DFT results

We ran r2SCAN, for the best-conducting or the mean polarisation on tetragonal Nb5Pd4As4 (space group I4/m, No. 87) (remark: above a zero of ε1 at 0.43 eV that is too damped to count) and found that its energy of the lowest plasmon for the best-conducting or the mean polarisation is 21.16 eV.

When orthorhombic YSe2S (space group Cmcm, No. 63) is calculated with r2SCAN+rVV10, for the best-conducting or the mean polarisation, the energy of the lowest plasmon for the best-conducting or the mean polarisation is 3.49 eV.

We ran r2SCAN, for the best-conducting or the mean polarisation on Mg3In (space group P63/mmc) and found that its energy of the lowest plasmon for the best-conducting or the mean polarisation is 11.55 eV.

When BaBi3Po6 (space group R-3m) is calculated with r2SCAN+rVV10, for the best-conducting or the mean polarisation (remark: above a zero of ε1 at 0.37 eV that is too damped to count), the energy of the lowest plasmon for the best-conducting or the mean polarisation is 13.15 eV.

When MgZn2-type Na2Ba is calculated with r2SCAN, for the best-conducting or the mean polarisation, the energy of the lowest plasmon for the best-conducting or the mean polarisation is 6.23 eV.

We ran r2SCAN, for the best-conducting or the mean polarisation on tetragonal SrHg2Tl (space group P4/mmm, No. 123) and found that its energy of the lowest plasmon for the best-conducting or the mean polarisation is 7.45 eV.

When 1T-titanium ditelluride (space group P-3m1, No. 164) is calculated with r2SCAN, for the best-conducting or the mean polarisation (remark: above a zero of ε1 at 0.45 eV that is too damped to count), the energy of the lowest plasmon for the best-conducting or the mean polarisation is 5.96 eV.

When Nb5N7 (space group Immm) is calculated with r2SCAN, for the best-conducting or the mean polarisation, the energy of the lowest plasmon for the best-conducting or the mean polarisation is 14.38 eV.